Formula  Symmetry  Case  Functional  Ionization energy [eV]
Ba2Si  #62  (001) surface plane, 19.9 Å thick  WC  2.01
BeHgS2  #122  (110) surface plane, 3.8 Å thick  PBEsol+D3(BJ)  6.43